Simulation summary

Within DFT-r2SCAN, RuPtZnAl (110) in F$\bar{4}$3m (4.2 Å film) is found to have a work function φ of 4.76 eV.
LaCo$_2$AsN (100) in Cmcm (5.6 Å film) was studied in DFT-PBEsol, where its work function φ equals 3.82 eV.
The (11-20) surface of Ca2Mg6Y in P6/mmm (13.6 Å film) was studied in HSEsol, where its work function φ equals 3.63 eV.
The (110) surface of MgSc3In2 in P4/mmm (10.0 Å film) was studied in DFT (LDA), where its work function φ equals 4.21 eV.
Within DFT-PBEsol, Mg$_5$Zr$_4$ (100) in I4/mmm (9.8 Å film) is found to have a work function φ of 3.24 eV.
Within DFT-PBEsol, Sr$_2$ZnGa$_2$ (010) in C2/m (7.1 Å film) is found to have a work function φ of 3.33 eV.
Within MGGAC, RuSbP (110) in Pmn2$_1$ (10.6 Å film) is found to have a work function φ of 4.87 eV.
Cu$_3$Al (0001) in P6$_3$/mmc (8.4 Å film) was studied in vdW-DF-C09, where its work function φ equals 4.71 eV.
Sc$_4$HfNi$_5$ (101) in P4/mmm (9.2 Å film) was studied in SOGGA, where its work function φ equals 3.70 eV.
Mn$_3$Pt (111) in Pm$\bar{3}$m (4.1 Å film) was studied in DFT-PBEsol, where its work function φ equals 5.29 eV.
Within DFT-PBEsol, a (100) film of CaAuZn3 (about 8 Å thick) is found to have a work function φ of 3.65 eV.
The (100) surface of NaBH3 in P-1 (14.3 Å film) was studied in DFT-r2SCAN (remark: doubtful: a missing or small moment may come from starting with too little spin, or none), where its work function φ equals 4.03 eV.
Ir$_2$Rh (0001) in P$\bar{3}$m1 (19.8 Å film) was studied in vdW-DF, where its work function φ equals 5.14 eV.
Within DFT (LDA), Mg$_6$Sn$_5$Bi (001) in Immm (14.5 Å film) (remark: doubtful: the cells may differ in a second way, such as a distortion that only some of them made, so their differences needn't come from the stated change) is found to have a work function φ of 4.03 eV.
Within TM, CaPt$_2$GaSi (100) in P4/nmm (4.1 Å film) is found to have a work function φ of 3.77 eV.
The (001) surface of Ti6C2N in P42/mnm (9.2 Å film) was studied in DFT-PBEsol, where its work function φ equals 3.26 eV.
The (10-10) surface of LaScNi2Ga2 in P-3m1 (14.7 Å film) was studied in DFT-HSE06 (remark: doubtful: the cells may differ in a second way, such as a distortion that only some of them made, so their differences needn't come from the stated change), where its work function φ equals 3.50 eV.
CoTi$_2$Ge$_2$ (100) in P4/mbm (12.1 Å film) was studied in DFT (LDA), where its work function φ equals 3.92 eV.
A (110) film of Zr3Ti2Zn (about 9 Å thick) was studied in DFT-HSE06, where its work function φ equals 3.95 eV.
Within DFT-PBEsol, a (11$\bar{2}$0) surface slab of LaAuAs (about 9 Å thick (on the ordered crystal's own axes), with Ni for the outermost Au) is found to have a work function φ of 3.24 eV.
Au$_3$Al$_2$ (100) in Pnma (11.9 Å film) was studied in DFT-PBEsol, where its work function φ equals 4.45 eV.
Within r2SCAN+rVV10, AgIn$_5$ (110) in P4/mmm (6.9 Å film) is found to have a work function φ of 4.20 eV.
A (001) surface slab of La$_3$Ag$_2$Al$_4$ (about 8 Å thick (on the ordered crystal's own axes), with In for the outermost Al) was studied in HSE12s, where its work function φ equals 3.60 eV.
Within DFT-PBEsol, the (110) surface of Nb4VIr5 in P4/mmm (4.0 Å film) is found to have a work function φ of 4.48 eV.
Within rev-vdW-DF2, the (010) surface of HfPt3Pd4 in Immm (9.9 Å film) is found to have a work function φ of 5.14 eV.
Within DFT-r2SCAN, Pt$_4$Ag (110) in I4/m (13.3 Å film) is found to have a work function φ of 5.33 eV.
The (100) surface of ZrTaSi in P4/nmm (7.6 Å film) was studied in r2SCAN+SOC, where its work function φ equals 4.02 eV.
A (010) surface slab of BaRh$_2$In$_5$ (about 8 Å thick (on the ordered crystal's own axes)) was studied in DFT-PBEsol, where its work function φ equals 3.67 eV.
Within DFT-r2SCAN, a (0001) surface slab of VSn$_2$ (about 7 Å thick, with Ge for the outermost Sn) (remark: doubtful) is found to have a work function φ of 4.63 eV.
A (001) surface slab of MgHf$_4$N$_5$ (about 9 Å thick ({100} on the underlying cubic axes), with Cd for the outermost Mg) was studied in optB86b-vdW, where its work function φ equals 3.96 eV.
Sr$_3$Cu$_4$Al$_2$ (110) in C2/m (12.0 Å film) was studied in optB88-vdW, where its work function φ equals 2.24 eV.
Ti$_2$V$_3$Si$_4$ (100) in P2$_1$/c (12.1 Å film) was studied in HISS, where its work function φ equals 4.85 eV.